First-principles data

formula	space group	system	functional	result
ruthenium silicide (Ru$_2$Si)	P-62m	at the lattice parameters of Pd$_2$Si	optB86b-vdW	density of electronic states g(E) within roughly 0.2 eV on either side of the Fermi level 1.276 states/eV per atom; maximum local spin moment 0.000 μB
cesium hexafluorotitanate	P-3m1	-	HSE	calculated min. direct gap 7.302 eV